DFT results

a-SiO2 slab with 4.1 surface OH per nm², bis(ethylcyclopentadienyl)ruthenium adsorbed on a full inhibitor layer of dichlorodimethylsilane (bound by SiMe2Cl2 + H* → SiC2H6Cl* + HCl; 2.8 per nm²), supercell area 1.45 nm², p_gas = 10 Pa; transition-state theory on HSE06-D3(BJ)//r2SCAN+rVV10 (remark: not checked against measurements; one patch of a glass that a learned potential made; the slab has a lower form; with estimated vibrations); log10 of the equilibrium site occupancy (fraction of sites) by the intact molecule at 250 °C, neglecting reactions: -8.6